{"formula": "ZnNd₃N", "sg": "Pnma", "xc": "DFT (r2SCAN)", "remark": "4f moments left out", "net magnetization [μ_B/atom]": 0.00}
{"formula": "ordered In₀.₅Ga₀.₅AlO₃", "sg": "Cm", "xc": "hybrid DFT (HSE06)", "calculated direct gap Eg^dir [eV]": 4.71}
{"formula": "Zr₃O₃N₂", "sg": "Cmcm", "case": "interstitial Cl atom", "xc": "r²SCAN, against HSE06's band edges", "depth of the donor charge transition level from the CBM [eV]": 3.25, "depth of the deepest CTL from the closest band edge [eV]": 0.83, "acceptor ionisation energy (EA − EV) [eV]": 0.83}
{"formula": "Ba3Co10O17", "sg": "R-3m", "case": "(10-17) surface", "xc": "DFT (r2SCAN)", "specific surface energy [J/m2]": 1.10}
{"formula": "Zn₈AsP₇Se₈S₁₆", "sg": "Cm", "xc": "hybrid DFT (HSE06)", "calculated Eg [eV]": 2.63}
{"formula": "cubic titanium disulfide", "xc": "r²SCANh", "net magnetization [μ_B/atom]": 0.00}
{"formula": "Bi₂Si₂O₇", "sg": "C2/m", "case": "O self-interstitial", "xc": "r²SCAN, against HSE06's band edges", "acceptor ionisation energy (EA − EV) [eV]": 1.12, "depth of the deepest CTL from the closest band edge [eV]": 1.12}
{"formula": "GaPtSc(210) slab", "sg": "Pnma", "xc": "the study of adsorption in HSE06 (starting from r²SCAN's structures)", "adsorption energy E_ads of CO calculated with the HSE06 hybrid functional [eV]": -1.182}
{"formula": "TmOBr", "sg": "P4/nmm", "xc": "HSE06+D3", "remark": "4f moments left out", "net magnetization [μ_B/atom]": 0.00}
{"formula": "Ti₂AlO₅", "sg": "Cmcm", "xc": "DFT (r2SCAN)", "remark": "the magnetic order is undecided", "max. atomic moment [Bohr magnetons]": 0.33, "saturation magnetisation μ_0M_s [T]": 0.13, "energy by which FM order is favored over the best competing order [meV per magnetic atom]": 5}
{"formula": "HfHgLi₂F₈", "sg": "I4̄", "xc": "DFT (r2SCAN)", "shear modulus [GPa]": 26, "modulus of elasticity in tension [GPa]": 72}
{"formula": "CuHg2AlTe4", "sg": "Pmn21", "xc": "DFT (r2SCAN)", "high-frequency dielectric constant ε∞ (r2SCAN)": 10.68}
{"formula": "Li₂KBN₂", "sg": "I4/mmm", "xc": "DFT (r2SCAN)", "net magnetization [μ_B/atom]": 0.00}
{"formula": "Y₃N₂", "sg": "R3̄m", "xc": "DFT (r2SCAN)", "bulk modulus [GPa]": 100}
{"formula": "K2Si", "sg": "R-3m", "case": "(01-18) surface", "xc": "r²SCAN+rVV10", "E_vac − EF [eV]": 2.26}
{"formula": "Ag3TeS", "sg": "P-1", "xc": "r²SCAN+rVV10", "bulk modulus [GPa]": 37}
{"formula": "AgCaF₄", "sg": "I4/mcm", "xc": "DFT (r2SCAN)", "shear modulus [GPa]": 35, "modulus of elasticity in tension [GPa]": 92}
{"formula": "NbScSb(001) slab", "sg": "I4/mmm", "xc": "DFT (r2SCAN)", "E_vac − EF [eV]": 2.91}
{"formula": "Na2MgBr2Cl2", "sg": "Pbam", "xc": "r²SCAN+rVV10", "E_form [eV/atom]": -1.95}
{"formula": "lithium tantalate", "sg": "Pnma", "xc": "r²SCANh", "calculated Eg [eV]": 4.07, "experiment": "LiTaO3 (R3c): band gap 4.6 eV"}
{"formula": "monoclinic Bi₂Te₄O₁₁", "xc": "DFT (r2SCAN)", "energy separation to the next conduction band at the CBM [eV]": 0.00, "smallest energy separation to the next band among states near the valence band maximum [eV]": 0.00, "minimum eigenvalue of the hole effective-mass tensor [m0]": 4.87, "largest principal effective mass of holes [m0]": 9.26, "abs(Ev↑ − Ev↓) [eV]": 0.00, "energy separation between the highest and second-highest valence bands at the VBM k-point [eV]": 0.08}
{"formula": "Cs2Sn2ICl5", "sg": "Amm2", "case": "Se on Cl's site", "xc": "the study of a defect (r²SCAN+rVV10, against HSE06's band edges)", "formation energy of the defect with the Fermi level at mid-gap, under growth conditions that favour it [eV]": -0.13, "defect formation energy at mid-gap on the lowest-energy site under the most favorable growth conditions [eV]": -0.13}
{"formula": "CrInMgO₄", "sg": "Imma", "case": "neutral Cr-site vacancy, Cr-rich regime", "xc": "DFT (r2SCAN)", "E_f [eV]": 6.88}
{"formula": "RuSn₇Pb₈Te₁₆", "sg": "Cm", "xc": "r²SCAN+rVV10", "volumetric mass density [g cm⁻³]": 7.39, "energy above the convex hull of competing phases [meV atom⁻¹]": 84, "cohesive energy (E_coh) [eV/atom]": 3.31}
{"formula": "olivine lithium nickel phosphate(010) slab", "xc": "r²SCAN+rVV10", "remark": "about 0.8 eV less on a face of like energy", "electron affinity (semilocal DFT) [eV]": 3.21, "ionization potential (semilocal DFT) [eV]": 6.17}
{"formula": "Ga₂ZnZr₂(301) slab", "sg": "P4/mbm", "xc": "DFT (r2SCAN)", "specific surface energy [J/m2]": 1.70}
{"formula": "AlFe₈Li₁₆B₇O₃₂", "sg": "C2", "xc": "hybrid DFT (HSE06)", "E_form [eV/atom]": -2.19}
{"formula": "NbYN₂", "sg": "P6₃/mmc", "xc": "DFT (r2SCAN)", "bulk modulus [GPa]": 246}
{"formula": "vanthoffite-type Na₆FeS₄O₁₆", "xc": "hybrid DFT (HSE06)", "calculated direct gap Eg^dir [eV]": 4.23}
{"formula": "V3CAs", "sg": "Cmcm", "xc": "DFT-PBEsol", "net magnetization [μ_B/atom]": 0.00}
{"formula": "Cu₁₀MgSr", "sg": "Pmmm", "case": "interstitial H atom", "xc": "DFT (r2SCAN)", "binding energy Eb of one inserted H atom [eV]": 0.13, "partial atomic volume of a single added H atom [Å3]": 2.5, "change in total magnetization of the cell upon insertion of one H atom [Bohr magnetons]": 0.00}
{"formula": "Ru₂Y₂Si", "sg": "Immm", "xc": "DFT (r2SCAN)", "shear modulus [GPa]": 27, "modulus of elasticity in tension [GPa]": 76}